Calculated properties

formula; symmetry; system; theory; remark; conduction band minimum below the vacuum level [eV]
Mo3S4Se2; Cm; sheet, 1 layer; PBE+D3(BJ); doubtful; 3.7
monoclinic AlGa4As5(11-20); #8; 6.0 Å thick film; DFT (LDA); -; 4.9
tetragonal SiHfO4(100); #125; 5.0 Å thick film; DFT-r2SCAN; -; 2.7
rhombohedral potassium bismuth sulfide(11-20); #166; 10.2 Å thick film; HSE06@PBE; -; 3.0
ZrPtS2Se2; Pm; sheet, 2 layers; DFT (LDA); doubtful; 5.7
orthorhombic LiSi2N3(110); #36; 13.8 Å thick film; DFT-r2SCAN; -; 1.5
rhombohedral Ga2In3P3As2(11-20); #160; 8.2 Å thick film; DFT-PBEsol; -; 4.0
ScSb3SeTe5; -; free-standing 2D crystal; DFT-r2SCAN; doubtful; 4.0